Computed values

| crystal | space group | functional | result |
|---|---|---|---|
| PuLiCsTe₃ | Cmcm, No. 63 | r²SCAN+rVV10 | normalized first moment of the occupied Te 5s projected density of states about the VBM -9.94 eV; 5p-projected electron count per Te site in the occupied bands 4.6; normalized first moment of the occupied Te 5p projected density of states about the VBM -1.40 eV |
| KNaSn2I6 | R3 | r²SCAN+rVV10 | normalized first moment of the occupied I 5p projected density of states about the VBM -2.51 eV |
| CuBi₂SbSe₅ | Cmc2₁, No. 36 | r²SCAN+rVV10 | normalized first moment of the occupied Sb 5s projected density of states about the VBM -8.63 eV; 5p-projected electron count per Sb site in the occupied bands 2.5; 4p-projected electron count per Se site in the occupied bands 4.6; normalized first moment of the occupied Se 4p projected density of states about the VBM -3.04 eV |
| SrGdCuTe2S | Cmcm | r²SCAN+rVV10 | normalized first moment of the occupied Te 5s projected density of states about the VBM -10.88 eV; 5p-projected electron count per Te site in the occupied bands 4.8; normalized first moment of the occupied Te 5p projected density of states about the VBM -2.40 eV; 3p-projected electron count per S site in the occupied bands 5.0; normalized first moment of the occupied S 3p projected density of states about the VBM -3.64 eV |
| AgK₂PSe₄ | Fddd, No. 70 | r²SCAN+rVV10 | normalized first moment of the occupied Se 4p projected density of states about the VBM -2.25 eV |
| AgPH₂S₄ | P1, No. 1 | r2SCAN | normalized first moment of the occupied S 3p projected density of states about the VBM -2.90 eV |
| Ir₄PbS₈ | C2, No. 5 | r2SCAN | normalized first moment of the occupied S 3p projected density of states about the VBM -4.30 eV |
| SnAg₂Te₂Se | Cmc2₁, No. 36 | r²SCAN+rVV10 | normalized first moment of the occupied Te 5s projected density of states about the VBM -11.23 eV; 5p-projected electron count per Te site in the occupied bands 4.6; normalized first moment of the occupied Te 5p projected density of states about the VBM -2.56 eV; 4p-projected electron count per Se site in the occupied bands 4.6; normalized first moment of the occupied Se 4p projected density of states about the VBM -3.60 eV |